Calculated properties

Within PBE+U, GdIrIn4 in P21/m is found to have a highest spin magnetic moment among all atomic sites of 6.930 μ_B.
Within PBE+U, Sr2Ni2O5 in Pbam is found to have a highest spin magnetic moment among all atomic sites of 1.470 μ_B.
MnSi2O5 in C2/c (FM ordering) was studied in PBE0, where its highest spin magnetic moment among all atomic sites equals 4.146 μ_B.
Within PBE+U, V4InO10 in C2/m is found to have a highest spin magnetic moment among all atomic sites of 0.520 μ_B.
Mn3Bi4O6F6 in I-43m was studied in r2SCAN, where its highest spin magnetic moment among all atomic sites equals 4.570 μ_B.
MnBr2 in C2/m was studied in MS2, where its highest spin magnetic moment among all atomic sites equals 4.477 μ_B. Measurements on MnBr2 (CdI2 type, P-3m1) find an ordered moment of 5 μB (for Mn).
Within PBEsol, chromium(III) nitride in I4/mmm ((001) in-plane biaxial strain of -0.5%) is found to have a highest spin magnetic moment among all atomic sites of 2.105 μ_B, a strain energy Es of 1.046 meV atom⁻¹ and a direction-averaged in-plane stress σip (positive for tension) of -3.514 GPa. In experiments on unstrained CrN (NaCl type), the ordered moment is 2.4 μB (for Cr, low temperature, neutron diffraction).
BiMnAl2O6 in R3 was studied in PBE+U, where its highest spin magnetic moment among all atomic sites equals 4.200 μ_B.
Within PBEsol, a two-dimensional structure of MnBi2Se4 is found to have a highest spin magnetic moment among all atomic sites of 4.128 μ_B.
thortveitite-type Mn2P2O7 in C2/m (-1% biaxial strain in the (100) plane) was studied in LDA, where its highest spin magnetic moment among all atomic sites equals 4.361 μ_B, its strain energy Es equals 1.597 meV atom⁻¹ and its direction-averaged in-plane stress σip (positive for tension) equals -2.112 GPa.
MnPtS4 in P2/m was studied in rev-vdW-DF2, where its highest spin magnetic moment among all atomic sites equals 2.776 μ_B.
Within r2SCAN, KCrW2O8 in C2/m is found to have a highest spin magnetic moment among all atomic sites of 2.830 μ_B.
sodium trifluoromanganate in Pm-3m was studied in PBEsol0 (remark: not the ground state), where its highest spin magnetic moment among all atomic sites equals 4.647 μ_B.
Within PBEsol, NaCoZr2F11 in C2/m (-1% uniaxial strain parallel to [010]) is found to have a highest spin magnetic moment among all atomic sites of 2.565 μ_B and an applied uniaxial stress (σ > 0 for tension) of -1.351 GPa.
Within PBE+U, cubic perovskite SrVO3 (12 GPa) (remark: doubtful) is found to have a highest spin magnetic moment among all atomic sites of 1.107 μ_B.
A two-dimensional structure of vanadium tribromide (in-plane strain: +1.5%, biaxial) was studied in HSE06, where its highest spin magnetic moment among all atomic sites equals 1.912 μ_B.
Mo3ReS8 in P-6m2 ((0001) in-plane biaxial strain of +3%) was studied in PBE, where its highest spin magnetic moment among all atomic sites equals 0.470 μ_B.
Cr2O3 in R-3c (-3% biaxial strain in the (0001) plane) was studied in PBE, where its highest spin magnetic moment among all atomic sites equals 2.469 μ_B. In experiments on unstrained Cr2O3 (corundum, R-3c), the ordered moment is 2.8 μB (for Cr, neutron diffraction).
SrFeGaO4 in Pnma was studied in PBE+U, where its highest spin magnetic moment among all atomic sites equals 4.280 μ_B.
TiV3O8 in P2/m was studied in HSE06, where its highest spin magnetic moment among all atomic sites equals 0.854 μ_B.
Within r2SCAN, NaHg2NiF7 in Imma is found to have a highest spin magnetic moment among all atomic sites of 1.770 μ_B.
Within r2SCAN, Sr4NiV2O10 in I4/mmm is found to have a highest spin magnetic moment among all atomic sites of 1.340 μ_B.
Within PBEsol, GdLaPt4 in F-43m is found to have a highest spin magnetic moment among all atomic sites of 6.755 μ_B.
Ca2CuFe2P4 in Ibam was studied in PBE, where its highest spin magnetic moment among all atomic sites equals 0.000 μ_B.